Calculated properties

* CaC2-type YC$_{2}$, fluorine incorporated on the carbon sublattice (F$_\text{C}$), 1 out of 16: MS-PBEl DOS within ~0.4 eV of E$_{F}$ 0.233 states/eV per atom
* La6In2N [Fm-3m], C substituting for N, 1 in 4: LDA DOS within ~0.4 eV of E$_{F}$ 0.967 states/eV per atom